DFT results

Formula; Symmetry; System; observed; Theory; Result
orthorhombic CdMg4S3Te2; Imm2, No. 44; -; -; r2SCAN meta-GGA; "D_calc 3.451 g/cm^3; mean distance to the closest neighbouring atom 2.547 Å; unit-cell parameter a 4.279 Å; unit-cell parameter b 4.287 Å; c-axis lattice parameter 29.43 Å; mean Mg-site bond distance (CN = 4) 2.584 Å"
orthorhombic Al2La2MgZn; Immm, No. 71; -; -; r2SCAN meta-GGA; "D_calc 4.663 g/cm^3; mean distance to the closest neighbouring atom 2.904 Å; unit-cell parameter a 4.218 Å; unit-cell parameter b 4.533 Å; c-axis lattice parameter 15.70 Å; mean Al-site bond distance (CN = 9) 3.046 Å"
monoclinic La2Li3O6Y; C2/m, No. 12; -; -; DFT (PBEsol); "D_calc 4.038 g/cm^3; mean distance to the closest neighbouring atom 1.925 Å; unit-cell parameter a 15.47 Å; unit-cell parameter b 3.637 Å; c-axis lattice parameter 7.215 Å; cell angle beta (conventional cell) 101.5 degrees"
tetragonal La2N2Te2Ti; I4/mmm, No. 139; -; -; r2SCAN meta-GGA; "D_calc 6.582 g/cm^3; mean distance to the closest neighbouring atom 2.524 Å; unit-cell parameter a 4.181 Å; c-axis lattice parameter 17.58 Å; average Te-site bond length (first coordination sphere) 3.012 Å"
CrZn3; I4/mmm; spins alternating (001) planes; -; DFT (PBEsol); "D_calc 7.575 g/cm^3; mean distance to the closest neighbouring atom 2.635 Å"
cubic S2Ta; Pa-3, No. 205; -; S2Ta (trigonal): density = 7.1 g/cm³ (powder, pyknometric); r2SCAN+D3(BJ); "D_calc 7.401 g/cm^3; mean distance to the closest neighbouring atom 2.473 Å; unit-cell parameter a 6.036 Å; shortest Ta nearest-neighbor distance 2.473 Å"
monoclinic HgMgSe3TeZn2; Cm, No. 8; Cm order with 50% unlike pairs; -; HSE06 hybrid DFT; "D_calc 5.574 g/cm^3; mean distance to the closest neighbouring atom 2.534 Å; unit-cell parameter a 11.89 Å; unit-cell parameter b 8.485 Å; c-axis lattice parameter 8.507 Å; cell angle beta (conventional cell) 90.34 degrees"
FeNi6Cu; P4/mmm; -; -; DFT (PBEsol); "D_calc 9.254 g/cm^3; mean distance to the closest neighbouring atom 2.452 Å; unit-cell parameter a 3.484 Å; c-axis lattice parameter 6.969 Å; mean Ni-site bond distance (CN = 12) 2.464 Å"
rhombohedral S2Sn; R-3m, No. 166; -; S2Sn (α): density = 4.5 g/cm³; r2SCAN+rVV10; "D_calc 4.375 g/cm^3; mean distance to the closest neighbouring atom 2.572 Å; unit-cell parameter a 3.662 Å; c-axis lattice parameter 35.85 Å; mean Sn-site bond distance (CN = 6) 2.572 Å"
monoclinic Br6Ge2Pb; C2/m, No. 12; -; -; r2SCAN meta-GGA; "D_calc 3.267 g/cm^3; mean distance to the closest neighbouring atom 2.595 Å; unit-cell parameter a 14.93 Å; unit-cell parameter b 8.675 Å; c-axis lattice parameter 6.831 Å; cell angle beta (conventional cell) 107.1 degrees"
rhombohedral Hf3S8Ti; R-3m, No. 166; -; -; rev-vdW-DF2; "D_calc 5.320 g/cm^3; mean distance to the closest neighbouring atom 2.488 Å; unit-cell parameter a 7.133 Å; c-axis lattice parameter 17.85 Å; mean Ti-site bond distance (CN = 6) 2.457 Å"
tetragonal K2O7Sb2Sr; I4/mmm, No. 139; -; -; DFT (PBEsol); "D_calc 5.050 g/cm^3; mean distance to the closest neighbouring atom 2.138 Å; unit-cell parameter a 3.994 Å; c-axis lattice parameter 21.49 Å; mean Sb-site bond distance (CN = 6) 2.001 Å"
orthorhombic Au2GeHgS4; Pmn21, No. 31; -; -; HSE06 hybrid DFT; "D_calc 6.771 g/cm^3; mean distance to the closest neighbouring atom 2.294 Å; unit-cell parameter a 7.822 Å; unit-cell parameter b 7.421 Å; c-axis lattice parameter 6.721 Å; mean Au-site bond distance (CN = 4) 2.667 Å"
tetragonal CdTe; P42/mnm, No. 136; -; CdTe (F-43m): density = 5.86 g/cm³ (300 K); DFT (PBEsol); "D_calc 5.504 g/cm^3; mean distance to the closest neighbouring atom 2.793 Å; unit-cell parameter a 7.924 Å; c-axis lattice parameter 4.613 Å; mean Cd-site bond distance (CN = 4) 2.821 Å"
orthorhombic SnTa2Te4; Imm2, No. 44; -; -; r2SCAN meta-GGA; "D_calc 8.145 g/cm^3; mean distance to the closest neighbouring atom 2.831 Å; unit-cell parameter a 3.708 Å; unit-cell parameter b 16.83 Å; c-axis lattice parameter 6.476 Å; average Te-site bond length (first coordination sphere) 2.837 Å"
orthorhombic Ga2GeTe; Aem2, No. 39; -; -; r2SCAN meta-GGA; "D_calc 5.302 g/cm^3; mean distance to the closest neighbouring atom 2.500 Å; unit-cell parameter a 8.466 Å; unit-cell parameter b 8.435 Å; c-axis lattice parameter 11.92 Å"
tetragonal AlRh5Zn4; P4/mmm, No. 123; -; -; r2SCAN meta-GGA; "D_calc 10.05 g/cm^3; mean distance to the closest neighbouring atom 2.571 Å; unit-cell parameter a 2.980 Å; c-axis lattice parameter 14.93 Å; mean Rh-site bond distance (CN = 14) 2.754 Å"
monoclinic BrInTe; C2/m, No. 12; -; -; r2SCAN+D3(BJ); "D_calc 5.442 g/cm^3; mean distance to the closest neighbouring atom 2.664 Å; unit-cell parameter a 14.28 Å; unit-cell parameter b 4.406 Å; c-axis lattice parameter 6.807 Å; cell angle beta (conventional cell) 113.3 degrees"
hexagonal AsCd2Cu2P; P-6m2, No. 187; -; -; r2SCAN meta-GGA; "D_calc 7.110 g/cm^3; mean distance to the closest neighbouring atom 2.537 Å; unit-cell parameter a 4.014 Å; c-axis lattice parameter 7.663 Å; mean Cd-site bond distance (CN = 12) 3.007 Å"
HfTiMo2O10; P-1; -; -; r2SCAN meta-GGA; "D_calc 4.493 g/cm^3; mean distance to the closest neighbouring atom 1.794 Å; unit-cell parameter a 5.604 Å; unit-cell parameter b 5.769 Å; c-axis lattice parameter 7.531 Å; mean Ti-site bond distance (CN = 6) 1.971 Å"
rhombohedral BaNbO6PbSc; R3, No. 146; -; -; r2SCAN meta-GGA; "D_calc 6.938 g/cm^3; mean distance to the closest neighbouring atom 2.143 Å; unit-cell parameter a 5.784 Å; c-axis lattice parameter 14.34 Å; mean Pb-site bond distance (CN = 12) 2.917 Å"
cubic AsRhTh; P-43m, No. 215; -; -; r2SCAN meta-GGA; "D_calc 10.04 g/cm^3; mean distance to the closest neighbouring atom 2.696 Å; unit-cell parameter a 6.472 Å"
tetragonal Au3SbSr4; I4/mmm, No. 139; -; -; DFT (PBEsol); "D_calc 7.901 g/cm^3; mean distance to the closest neighbouring atom 3.278 Å; unit-cell parameter a 5.414 Å; c-axis lattice parameter 15.25 Å; mean Sr-site bond distance (CN = 14) 3.530 Å"
La2YSbAs; Pmc21; -; -; r2SCAN meta-GGA; "D_calc 6.310 g/cm^3; mean distance to the closest neighbouring atom 3.103 Å; unit-cell parameter a 4.327 Å; unit-cell parameter b 8.288 Å; c-axis lattice parameter 8.268 Å; mean As-site bond distance (CN = 9) 3.241 Å"